crystal & symmetry & method & remark & energy of mixing from PtN2 and PtP2 in the Pa-3 structure [meV/atom] & hole mass (harmonic mean over directions) [m_e] \\
\hline
Pt$_2$P$_3$N & P2$_1$, #4 & HSE06 & doubtful & 92.97 & 0.248 \\